Simulation summary

rev-vdW-DF2 predicts that the reaction H2* + Cl* → HCl* + H* on Si-terminated tetragonal WSi2(112) precovered with 8.0 Cl per nm² (1.24 nm² cell) (remark: this method missed its lab check on clean surfaces' barriers; the surface itself rearranges; the layer rearranges into a lower form than its reference; the layer has a lower arrangement that the search missed; the barrier may be too high, as the path starts above the reactants' lowest state; may include a further rebuilding of the surface; DFT didn't follow the whole path) has an activation barrier from the separately adsorbed reactants of 1.42 eV. DD-PBE0 on HSE06 geometries predicts that germanium on the aluminum site complexed with calcium on the aluminum site in wurtzite AlN (P6₃mc) (q = -1, S = 1/2, approximately C1 symmetry) (remark: this charge is never the stable one) has a net spin on all the Al atoms of 0.18 electrons, a net spin on all the Ca atoms of 0.00 electrons, a net spin on all the Ge atoms of 0.28 electrons and a net spin on all the N atoms of 0.53 electrons. LAK on r²SCAN geometries gives a Ga atom (bonded to 4 O; 3.21 Å from the defect) at an O vacancy holding one H (charge +1; as H on metal; the missing O was bonded to 2 In, 1 Ga and 1 Zn; nearest metals Ga at 1.7 Å, In at 2.2 Å, In at 2.5 Å, Zn at 2.5 Å and Ga at 3.2 Å) in amorphous oxide with a metal composition of In:Ga:Zn = 2:1:3 (remark: such values missed their lab check; a learned potential made the glass) a quadrupole coupling C_Q of ⁷¹Ga of 16.9 MHz. PBEsol ΔSCF on r²SCAN+rVV10 geometries gives a surface Ga atom (bonded to 3 O, and to N of the adsorbate; 0.1 Å below the adsorbate-free surface's top heavy atom) beside intact adsorbed aniline on bare β-Ga2O3(010) (coverage 0.73 per nm²) (remark: its lab check passed, but had no case like this; the surface is metastable, as it has a lower form; its calibration, in a metal, may not carry over) a core-level Ga 2p3/2 binding energy (from the vacuum level of the adsorbate-free surface, calibrated to one measured line) of 1122.82 eV. HSE06 ΔSCF on r²SCAN+rVV10 geometries predicts that a surface Zn atom (bonded to O and 2 F, and to 2 F of the adsorbate; 2.6 Å below the adsorbate-free surface's top heavy atom) beside intact adsorbed MoF6 on wurtzite ZnO(10-10) face after fluorination to 11.9 F atoms per nm² (coverage = 0.75/nm2) (remark: its lab check passed, but had no case like this; the surface is metastable, as it has a lower form; partly dissociated, with a bond stretched by over 18%; its calibration, in a metal, may not carry over; at best metastable, as a reacted form is lower; a bond of the surface opens) has a core-level Zn 2p3/2 binding energy (from the vacuum level of the adsorbate-free surface, calibrated to one measured line) of 1029.42 eV. DFT-r2SCAN predicts that the interstitial-interstitial C–N complex in hexagonal Ru (P6₃/mmc) (supercell size: 96 sites) (remark: not checked against measurements; may not be converged with the k-mesh) has a binding energy (of the most stable configuration found, positive if they attract) of 0.019 eV. DFT (LDA) gives AbC/AbC-stacked PtSSe over HfS₂ (Se, Pt and S planes from the bottom up) (sites labeled bottom to top, uppercase for anions and lowercase for cations, strained to the same lattice parameter) (remark: not checked against measurements) a calculated band gap of 0.39 eV. DFT-PBEsol gives an adsorbed Hf monomer at a type-B step (triangular microfacet) on Zn(0001) (remark: the same calculation in r2SCAN+rVV10 missed its lab check on barriers; probably depends on the cell's size) a hopping barrier on the upper terrace of 0.914 eV. transition-state theory with Eckart tunneling on CCSD(T)//ωB97X-D3(BJ) gives the gas-phase reaction between WO₂Cl₂ and HCOOH yielding the addition product WO(HCOO)(OH)Cl₂ (remark: not checked against measurements; part of the path wasn't followed, so the barrier may be higher; overstated, as the saddle lies below the reactants; may be far slower at low pressure; its basis overbinds saddles with such heavy atoms, so the barrier is probably too low) a log10 of the rate constant in cm³ molecule⁻¹ s⁻¹ (100 °C, high-pressure limit) of -12.9, a log10 of the rate constant in cm³ molecule⁻¹ s⁻¹ (200 °C, high-pressure limit) of -13.5, a log10 of the rate constant in cm³ molecule⁻¹ s⁻¹ (300 °C, high-pressure limit) of -13.7 and a log10 of the rate constant in cm³ molecule⁻¹ s⁻¹ (400 °C, high-pressure limit) of -13.9. r²SCAN+rVV10 with HSE06 band edges predicts that the platinum interstitial in triclinic Ge₄Se₃S (P-1) (ordered alloy, chemical potentials referenced to the elemental phases) (remark: a lower state may be missing; not checked against measurements) has a formation energy with Fermi level in mid gap of 0.17 eV and a most stable charge with Fermi level in mid gap of 0.00 e. DFT-r2SCAN predicts that an O atom (bonded to 1 In and 3 Zn; 3.18 Å from the defect) at interstitial H (charge +1; as a hydroxyl; nearest metals Zn at 2.3 Å, Zn at 2.5 Å, In at 2.7 Å, In at 2.7 Å and In at 2.7 Å) in amorphous oxide of In and Zn in the atomic ratio 1:2 (remark: such values missed their lab check; a learned potential made the glass) has a quadrupole coupling C_Q of ¹⁷O of -0.96 MHz and a field-gradient asymmetry η of 0.67. ωB97M-V/SMD//B3LYP-D4 gives the aqueous reaction CH3C(O)OOH + [SiF3(BH3)]⁻ → CH3COOH + [SiF3(OBH3)]⁻ (undissociated molecules at 1 mol/L in pure water, no explicit solvent) (remark: checked against only a few measurements) a Gibbs energy of reaction at 25 °C of -450.1 kJ/mol and an electronic energy of reaction of -459.6 kJ/mol. DFT-r2SCAN gives the recoil ejection of HfF from the surface of amorphous HfO₂ with 6.7 OH per nm², then with OH replaced by F at 5.0 per nm² (whole HfF group kicked away from the surface along its normal, ligands shared with neighbours included, 5 Hf-O and 1 F-Hf surface bonds, Hf 4.36 Å below the topmost atom, 1.19 nm² slab cell at 0 K) (remark: a learned potential made the glass) a mean length of its Hf-O bonds to the surface (before the kick) of 2.11 Å, a length of its F-Hf bond to the surface (before the kick) of 2.38 Å, a Hf-F bond length within the group (before the kick) of 1.99 Å, a total Bader charge of the group (before the kick) of 1.91 e, a Bader charge of the kicked Hf (before the kick) of 2.64 e and a mean Bader charge of the Hf bonded to it (before the kick) of 2.67 e. DFT-r2SCAN gives interstitial Fe in WO3 (P21/c) (remark: a lower state may be missing) a local moment on the Fe atom (charge +3, in its PAW sphere) of 4.09 μB and a local moment on the Fe atom (charge +2, in its PAW sphere) of 3.73 μB. DFT-PBEsol predicts that the band of the umbrella of CH3 bonded to O (3 modes per cell) at the reacting site after the step Si-H* + Hf(OMe)4 → Si-Hf(OMe)3* + MeOH on H–Si(100)(2×1) with one Si–H bond per dimer atom (1.2 nm² per periodic cell) (remark: the product may have lower forms) has a harmonic wavenumber (intensity-weighted mean) of 1406 cm-1. TASK gives an Se-for-As substituted dangling-bond site (one As, one Ga and one In back-bond) near the interface of Al₂O₃ on the As-terminated In₀.₅Ga₀.₅As(001) surface (bottom As-terminated (001) In₀.₅Ga₀.₅As/Al₂O₃ interface #2, site 1.3 Å into In₀.₅Ga₀.₅As) (remark: one site in one model; shallow levels aren't counted) a stable charge with the Fermi level at the VBM of In0.5Ga0.5As of 0.00 e and a stable charge with the Fermi level at the CBM of In0.5Ga0.5As of -2 e. harmonic transition-state theory on rev-vdW-DF2 gives the surface reaction SiH₂Cl₂* → SiH₂Cl* + Cl* on the silicon-terminated (111) face of C54-phase TiSi₂ at an initial N(CH₃)₂ coverage of 3.7 per nm² (slab cell with a surface area of 1.36 nm²) (remark: this method missed its lab check on clean surfaces' barriers; the layer rearranges into a higher form than its reference, and a lower one may exist; any barrier to entering the layer is left out) a log10 of the reaction probability per collision from the gas (300 °C, if the layer doesn't block it) of -10.0. PBE0-D3(BJ)/SMD//B3LYP-D4 gives the cleavage of the Si–N bond in the silicon nitride model cluster Si(NH₂)F₂-N(SiH₃)₂ by aqueous OH⁻ in the presence of N(CH₃)₄⁺ (3 extra explicit H2O, [preassociated etchant] = 1 M, associative mechanism) (remark: this method missed its lab check; in ωB97M-V/SMD it lies below a neighboring minimum, so is no barrier from that side) a Gibbs energy of the third transition state relative to the separated reactants (H transfer, 25 °C) of -2.3 kJ/mol. DFT-HSE06 gives Ca on Sn's site in rutile SnO2 (P42/mnm) (charge -1, spin 1/2, about Cs symmetry, nucleus: O with 2 Sn at 2.12 to 2.14 Å and 1 Ca at 2.37 Å, with the most spin) a principal ¹⁷O hyperfine value (smallest in size) of 80.1 MHz, a principal ¹⁷O hyperfine value (middle in size) of 84.2 MHz, a principal ¹⁷O hyperfine value (largest in size) of -311 MHz and a core-polarization part of the isotropic ¹⁷O hyperfine coupling of 112 MHz. rev-vdW-DF2 gives the sublimation Al2(C6H14NO)2(Me)4(s) → Al2(C6H14NO)2(Me)4(g) (C6H14NO has SMILES CC(C)N([O-])C(C)C) (molecular crystal, space group P-1, 1 formula unit per primitive cell) (remark: this method missed its lab check on differences between like compounds) a change in zero-point energy on sublimation of -1.1 kJ/mol. PBEsol ΔSCF on r²SCAN+rVV10 geometries gives a Cl atom (bonded to Hf; one of 4 alike) of intact adsorbed HfCl4 on Ge(100)-(2×1) slab with one OH at the same end of every dimer in a row and one H at the opposite end (coverage = 0.78/nm2) (remark: its lab check passed, but had no case like this; at best metastable, as a reacted form is lower) a core-level Cl 2p3/2 binding energy (from the vacuum level of the adsorbate-free surface, calibrated to one measured line) of 203.05 eV. r²SCAN+rVV10 predicts that wurtzite AlN with 16.7% Ca and 16.7% Hf on the cation sublattice ((0001) film, 0% biaxial strain, Al₃₂Ca₈Hf₈N₄₈ SQS cell, homogeneous polarization switching via the h-BN-like structure) has a volume per cation site (at the transition state) of 21.92 Å³, a c/a ratio (at the transition state) of 1.411 and a calculated band gap (at the transition state) of 1.24 eV. TASK gives interstitial O near the interface of monoclinic HfO2(001) on amorphous SiO2 (2.3 Å into the monoclinic HfO2 from interface 2, bonded to 3 Hf at charge 0, bonded to 3 Hf at charge -2) (remark: one site in one model; a metastable level in HSE06; the defect moves or rebonds away from this site; its depth differs with its charge; the same calculation in HSE06 missed its lab check) a transition level above valence band of monoclinic HfO2 (-1/-2) of 1.51 eV. DFT-HSE06 gives silver on the hafnium site in ZrHfO₄ (Pc) (spin magnetic moments of 0 and 1 μB in charge states -1 and -2, respectively) (remark: such values missed their lab check) a relaxation energy (charge -1, from the geometry of charge -2) of 1.00 eV, a Huang Rhys factor (charge -1, from the geometry of charge -2) of 20, an effective phonon energy (charge -1, along the -1/-2 configuration coordinate) of 42 meV, a relaxation energy (charge -2, from the geometry of charge -1) of 1.14 eV, a Huang Rhys factor (charge -2, from the geometry of charge -1) of 24 and an effective phonon energy (charge -2, along the -1/-2 configuration coordinate) of 41 meV. DFT-r2SCAN gives an In atom (bonded to 5 O; 3.41 Å from the defect) at an O vacancy with one H 3.5 Å away (charge -1; as H on metal; the missing O was bonded to 1 In, 1 Ga and 1 Zn; the metals nearest to the vacant site are Zn at 1.7 Å, In at 1.9 Å, In at 2.4 Å, Zn at 3.3 Å and In at 3.4 Å) in amorphous oxide with a metal composition of In:Ga:Zn = 2:1:2 (remark: such values missed their lab check, which had only other elements; a learned potential made the glass; it may ionize in a larger cell; metals trap two of the electrons, and in HSE06 such forms are almost never as stable as charge +1) a quadrupole coupling C_Q of ¹¹⁵In of 184 MHz and a field-gradient asymmetry η of 0.49. r²SCAN + harmonic transition-state theory gives an As DB (backed by 2 Ga) near the Al₂O₃/GaAs(001) interface (As-terminated GaAs) (0.7 Å into the GaAs from interface 1, the upper As-terminated (001) face of GaAs against Al2O3, total charge 0, reaction: As-H + H′2 → As-H′ + HH′) (remark: one path at one site in one model; an end point may not be fully relaxed; more than one step, with one saddle converged; only H's modes are counted, with one too many at the saddle; no tunnelling; not checked against measurements) a kinetic isotope effect on the forward rate, hydrogen over deuterium (at 125 °C) of 2.2 and a kinetic isotope effect on the forward rate, hydrogen over deuterium (at 400 °C) of 1.4. rev-vdW-DF2 gives the elementary step cyclo[CH₂CH₂CHCHCH₂CHCHCH]* + O* -> cyclo[CCHCH₂CH₂CHCHCH₂CH]* + OH* on the Pt(111) surface (remark: not checked against measurements) a reaction energy (each species adsorbed separately) of 0.09 eV. r²SCAN molecular dynamics predicts that one impact of a neutral 25 eV Ar atom on HCl-dosed α-quartz SiO₂(0001) (9.7 geminal silanols nm⁻², 5.6 HCl nm⁻²) (normal incidence, aim point 0.1 Å from the highest-lying Si, line–atom distances 1.22 Å (Cl, 0.6 Å above top) and 0.10 Å (Si, 1.1 Å below top), 0 K slab) (remark: the total energy wasn't well conserved; one trajectory, not a mean) has a kinetic energy of the atoms that stay (at the run's end, after 561 fs) of 3.38 eV, a gain in potential energy (at the run's end, after 561 fs) of 4.95 eV and an energy carried off by the damping that stands for the surrounding solid (at the run's end, after 561 fs) of 16.84 eV. collision-limit rate theory on ωB97M-V//ωB97X-D3(BJ) gives the gas-phase ligand-exchange reaction ZrHF₃ + AlH₃ → ZrH₂F₂ + AlH₂F (remark: not checked against measurements; no saddle was found, and the real rate may be far lower; the pair may be trapped as a complex) a log10 of an upper bound on the reaction probability per collision (100 °C, high-pressure limit) of -5.3, a log10 of an upper bound on the reaction probability per collision (200 °C, high-pressure limit) of -4.0, a log10 of an upper bound on the reaction probability per collision (300 °C, high-pressure limit) of -3.2 and a log10 of an upper bound on the reaction probability per collision (400 °C, high-pressure limit) of -2.6. harmonic transition-state theory on r²SCAN+rVV10//rev-vdW-DF2 predicts that the dissociation of adsorbed H₂ into 2 adsorbed H on Si-terminated CoSi₂(111) precovered with Cl at 9.9 atoms/nm² (slab cell with a surface area of 1.12 nm²) (remark: the same calculation in rev-vdW-DF2 missed its lab check on clean surfaces' barriers; the layer has a lower arrangement that the search missed; the barrier may be too high, as the path starts above the reactants' lowest state; the surface itself rearranges; counts from the reactant's rearranged layer; the top may be too high, as its layer is in a higher form than the reactant's; may include a further rebuilding of the surface; DFT didn't follow the whole path) has a log10 of the reaction probability per collision from the gas (300 °C, if the layer doesn't block it) of -15.2. ωB97M-V//ωB97X-D3(BJ) predicts that the homogeneous gas-phase protolytic reaction between VCl₄ and HI producing VCl₃I and HCl (remark: this method missed its lab check on activation energies) has an activation enthalpy at 298 K (from separated reactants, doublet path) of 72.8 kJ/mol. RPBE//rev-vdW-DF2 predicts that the reaction C2* → 2 C* on Al-terminated D023-ZrAl3(110) (remark: not checked against measurements) has a reaction energy (each species adsorbed separately) of 0.49 eV.